The recoil ejection of S from the surface of reconstructed bare monoclinic HfO2(001), then sulfur-substituted (S for O, 0.9 per 100 Å²) (single trajectory, topmost S bonded to 3 Hf atoms of the slab and given 8.566 eV of kinetic energy along the outward normal, 1.06 nm² supercell, T = 0 K) was studied in r²SCAN molecular dynamics, where its maximum restoring force on the S atom equals 3.94 eV/Å, its upward displacement of the S atom at maximum force equals 1.25 Å, its polar ejection angle θ as the S clears the surface equals 16 deg, its lateral kinetic energy of the S atom as it clears the surface equals 0.05 eV, its instantaneous kinetic energy of the substrate atoms as the S breaks clear equals 0.37 eV and its maximum displacement magnitude among slab atoms when the S recoil has just cleared the surface equals 0.28 Å.
A C atom (in C4H11N2Sb; bonded to 3 H and N; C-N 1.45 Å) of the adsorbed product of the step O-Sb(NMe2)2* + H → O-Sb(NMe2)(NMeCH2)* + H2 (earlier: Sb(NMe2)3 binds at O-H and loses NMe2 as HNMe2) on low-cristobalite SiO2 (101) facet terminated by single silanols at 4.9/nm² (coverage = 0.61/nm2) was studied in r²SCAN ΔSCF on r²SCAN+rVV10 geometries (remark: its lab check passed, but had no case like this; the product may have lower forms; less sure, as electrons probably drifted into a level that the hole pulls down), where its C 1s core-level binding energy (CLBE, from the surface's pre-adsorption vacuum level, aligned to one measured peak) equals 291.81 eV.